Simulation summary

crystal; case; method; remark; core-electron binding energy shift ΔCEBE of Zn 2p from the Zn mean in the defect-free film [eV]
amorphous indium gallium zinc oxide with an atomic ratio of In:Ga:Zn = 1:3:6; "Zn atom (with a share of the trapped electrons; neighbours O at 1.89, 2.04 and 2.14 Å; nearest metal Zn at 2.39 Å; 3.36 Å from the defect) at interstitial H (charge -1; as a hydroxyl; nearest metals Zn at 2.2 Å, Zn at 2.4 Å, Ga at 2.4 Å, Zn at 2.7 Å and Zn at 2.8 Å)"; HSE06 ΔSCF on r²SCAN geometries; "not checked against measurements; a learned potential made the glass; metals trap two of the electrons, and in HSE06 such forms are almost never as stable as charge +1; includes a lasting rearrangement of the glass; without the cell's charged background, about 0.2 eV higher per unit of positive charge"; -0.12